DFT results

Formula & Case & Functional & Remark & log10 of the forward rate coefficient in s⁻¹ at 200 °C & log10 of the forward rate coefficient in s⁻¹ at 300 °C & log10 of the forward rate coefficient in s⁻¹ at 400 °C \\
\hline
(CH₃)₂NNH₂* → N(CH₃)₂* + NH₂* on CH₂CHCH₂/Ru(0001) (CH₂CHCH₂ precoverage = 2.9 nm⁻²) & 1.02 nm² surface supercell & harmonic transition-state theory on optB88-vdW//rev-vdW-DF2 & the same calculation in rev-vdW-DF2 missed its lab check on clean surfaces' barriers; may be too fast, as any rise to the separated fragments isn't counted & 9.3 & 10.0 & 10.4 \\